{"compound": "WAu4", "space_group": "I4/m", "system": "+2% uniaxial strain along [100], other dimensions held", "method": "EAM (force field)", "strain-induced change in total energy [meV per atom]": 3.878, "σ (uniaxial, tension positive) [GPa]": 3.488}
{"compound": "InGa4P2As3", "space_group": "Imm2", "system": "-2% uniaxial strain along [010]", "method": "PET-OMat-S (machine-learned potential)", "strain-induced change in total energy [meV per atom]": 3.110, "σ (uniaxial, tension positive) [GPa]": -2.132}
{"compound": "ordered Ba₀.₅Sr₀.₅O", "space_group": "No. 187", "system": "under uniaxial strain of +2% in the [112̄0] direction, other dimensions fixed", "method": "rigid-ion Morse (force field)", "strain-induced change in total energy [meV per atom]": 2.129, "σ (uniaxial, tension positive) [GPa]": 1.775}
{"compound": "Ba5V5O14", "space_group": "P-3m1", "system": "+1.5% biaxial strain in the (0001) plane, other dimensions held", "method": "GGA-PBEsol", "remark": "doubtful", "strain-induced change in total energy [meV per atom]": 4.416, "average of the two in-plane principal stresses (tension taken as positive) [GPa]": 3.455}
{"compound": "Sr₂SnO₄", "space_group": "No. 14", "system": "under uniaxial strain of +1.6% in the [010] direction, other dimensions fixed", "method": "SevenNet-0 (machine-learned potential)", "strain-induced change in total energy [meV per atom]": 1.833, "σ (uniaxial, tension positive) [GPa]": 2.089}
{"compound": "GeI₃", "space_group": "No. 148", "system": "(101̄0)-plane biaxial strain: +1.5%", "method": "r2SCAN+D3(BJ)", "strain-induced change in total energy [meV per atom]": 0.754, "average of the two in-plane principal stresses (tension taken as positive) [GPa]": 0.235}
{"compound": "PbSi₆CGe₆", "space_group": "No. 8", "system": "(001)-plane biaxial strain: +0.5%", "method": "BEEF-vdW", "strain-induced change in total energy [meV per atom]": 0.469, "average of the two in-plane principal stresses (tension taken as positive) [GPa]": 0.779}
{"compound": "BaAu₂AlGa", "space_group": "No. 25", "system": "[010], [001] shear strain component = +3.6%", "method": "MACE-MPA-0 (machine-learned potential)", "strain-induced change in total energy [meV per atom]": 2.646, "shearing stress (τ) [GPa]": 0.999}
{"compound": "Ta2Co", "space_group": "I4/mcm", "system": "-1.6% uniaxial strain along [001]", "method": "PET-OMAD-S (machine-learned potential)", "strain-induced change in total energy [meV per atom]": 2.732, "σ (uniaxial, tension positive) [GPa]": -3.690}
{"compound": "TiRh₇", "space_group": "No. 225", "system": "(110)-plane biaxial strain: +1%", "method": "r2SCAN+SOC", "strain-induced change in total energy [meV per atom]": 4.738, "average of the two in-plane principal stresses (tension taken as positive) [GPa]": 5.410}
{"compound": "gray As", "space_group": "No. 166", "system": "(0001)-plane biaxial strain: -1.2%", "method": "rev-vdW-DF2", "strain-induced change in total energy [meV per atom]": 2.774, "average of the two in-plane principal stresses (tension taken as positive) [GPa]": -1.730}
{"compound": "MnO", "space_group": "No. 166", "system": "(0001)-plane biaxial strain: -2.4%", "method": "MACE-MPA-0 (machine-learned potential)", "remark": "doubtful", "strain-induced change in total energy [meV per atom]": 13.48, "average of the two in-plane principal stresses (tension taken as positive) [GPa]": -7.819}
{"compound": "Cd6S2SeTe3", "space_group": "P3m1", "system": "-0.8% biaxial strain in the (10-10) plane", "method": "SOGGA11", "strain-induced change in total energy [meV per atom]": 1.259, "average of the two in-plane principal stresses (tension taken as positive) [GPa]": -0.486}
{"compound": "La₄PtSe₃", "space_group": "No. 65", "system": "uniaxial strain ∥ [010]: -1%", "method": "PET-OMAD-S (machine-learned potential)", "strain-induced change in total energy [meV per atom]": 0.739, "σ (uniaxial, tension positive) [GPa]": -0.838}
{"compound": "C7H8N4S", "space_group": "P21", "system": "-1% biaxial strain in the (001) plane", "method": "r2SCAN+D3(BJ)", "strain-induced change in total energy [meV per atom]": 0.167, "average of the two in-plane principal stresses (tension taken as positive) [GPa]": -0.280}
{"compound": "VS₂H", "space_group": "No. 160", "system": "under uniaxial strain of +3% in the [11̄00] direction, other dimensions fixed", "method": "CHGNet 0.3.0+D3(BJ) (machine-learned potential)", "remark": "doubtful: it relaxed to a cell whose proportions differ from the given one's by over 8%", "strain-induced change in total energy [meV per atom]": 7.889, "σ (uniaxial, tension positive) [GPa]": 6.431}
{"compound": "y-Y₂Si₂O₇", "system": "+2% (001) biaxial strain, out-of-plane dimension fixed", "method": "PET-OMat-S+D3(BJ) (machine-learned potential)", "strain-induced change in total energy [meV per atom]": 8.580, "average of the two in-plane principal stresses (tension taken as positive) [GPa]": 5.068}
{"compound": "InTaO₄", "space_group": "No. 63", "system": "(001)-plane biaxial strain: -2.4%", "method": "PET-OMAD-S (machine-learned potential)", "strain-induced change in total energy [meV per atom]": 8.478, "average of the two in-plane principal stresses (tension taken as positive) [GPa]": -3.808}
{"compound": "Hf₆Zn₄InPb", "space_group": "No. 139", "system": "(001)-plane biaxial strain: +3%", "method": "GGA-PBEsol", "remark": "doubtful", "strain-induced change in total energy [meV per atom]": 12.39}
{"compound": "ordered Mg₀.₅Zn₀.₅O", "space_group": "No. 12", "system": "+3% (001) biaxial strain, out-of-plane dimension fixed", "method": "PET-MAD-S 1.6 (machine-learned potential)", "strain-induced change in total energy [meV per atom]": 20.49, "average of the two in-plane principal stresses (tension taken as positive) [GPa]": 10.76}
{"compound": "Lu2Cu2SrPbS6", "space_group": "Amm2", "system": "-1.5% uniaxial strain along [100]", "method": "MACE-MPA-0 (machine-learned potential)", "strain-induced change in total energy [meV per atom]": 1.416, "σ (uniaxial, tension positive) [GPa]": -1.453}
{"compound": "Ni₄Pt₄Cu", "space_group": "No. 139", "system": "+3% (110) biaxial strain, out-of-plane dimension fixed", "method": "MACE-MPA-0 (machine-learned potential)", "strain-induced change in total energy [meV per atom]": 29.94, "average of the two in-plane principal stresses (tension taken as positive) [GPa]": 11.01}
{"compound": "TaNb6Co6", "space_group": "R-3m", "system": "+1.5% biaxial strain in the (10-10) plane, other dimensions held", "method": "SevenNet-l3i5 (machine-learned potential)", "strain-induced change in total energy [meV per atom]": 9.167, "average of the two in-plane principal stresses (tension taken as positive) [GPa]": 6.556}
{"compound": "BiTlF₆", "space_group": "No. 225", "system": "uniaxial strain ∥ [001]: +1.2%", "method": "PET-OMat-S (machine-learned potential)", "strain-induced change in total energy [meV per atom]": 1.555, "σ (uniaxial, tension positive) [GPa]": 1.828}
{"compound": "SeS", "space_group": "No. 1", "system": "+3% (001) biaxial strain, out-of-plane dimension fixed", "method": "PET-MAD-S 1.6+D3(BJ) (machine-learned potential)", "remark": "doubtful: it relaxed to a cell whose proportions differ from the given one's by over 8%", "strain-induced change in total energy [meV per atom]": 2.070, "average of the two in-plane principal stresses (tension taken as positive) [GPa]": 0.374}
{"compound": "CsK₂AsO₄", "space_group": "No. 121", "system": "uniaxial strain ∥ [110]: +0.5%", "method": "MACE-MPA-0 (machine-learned potential)", "strain-induced change in total energy [meV per atom]": 0.028, "σ (uniaxial, tension positive) [GPa]": 0.085}
{"compound": "In4NAs3", "space_group": "P3m1", "system": "+1% uniaxial strain along [0001]", "method": "GFN1-xTB (tight binding)", "strain-induced change in total energy [meV per atom]": 0.690, "σ (uniaxial, tension positive) [GPa]": 0.692}
{"compound": "ordered Sn₀.₁Ge₀.₃Si₀.₆", "space_group": "No. 44", "system": "[001], [010] shear strain component = +2.25%", "method": "optPBE-vdW", "strain-induced change in total energy [meV per atom]": 2.146, "shearing stress (τ) [GPa]": 1.336}
{"compound": "Fe₂Pt₇", "space_group": "No. 162", "system": "uniaxial strain ∥ [0001]: +0.5%", "method": "GGA-PBEsol", "strain-induced change in total energy [meV per atom]": 0.363, "σ (uniaxial, tension positive) [GPa]": 1.466}
{"compound": "CsLaSTe", "space_group": "No. 160", "system": "(0001)-plane biaxial strain: -3.6%", "method": "r²SCAN", "strain-induced change in total energy [meV per atom]": 20.88, "average of the two in-plane principal stresses (tension taken as positive) [GPa]": -2.505}
{"compound": "Ti₄CoCu₈Al₃", "space_group": "No. 123", "system": "(001)-plane biaxial strain: -1.6%", "method": "GGA-PBEsol", "remark": "doubtful", "strain-induced change in total energy [meV per atom]": 2.152}
{"compound": "InAl₇As₇P", "space_group": "No. 8", "system": "(100)-plane biaxial strain: +3%", "method": "SevenNet-0 (machine-learned potential)", "strain-induced change in total energy [meV per atom]": 16.68, "average of the two in-plane principal stresses (tension taken as positive) [GPa]": 3.567}